Simulation summary

Task: estimate the DFT (r2SCAN) result for orthorhombic Ni-Sn compound Ni5Sn in Cmmm.
Answer: average volume per atom 12 Å³/atom

Q: What does hybrid DFT (HSE06) give for rhombohedral KLaSSe in R3m?
A: The electron effective mass is 0.60 m_0.